First-principles data

- ScInCl4Br2 [C2]: DFT-r2SCAN (remark: doubtful: it includes the strain energy of another functional's geometry) energy of mixing from ScCl2Br and InCl2Br in the C2/m structure 9.950 meV/atom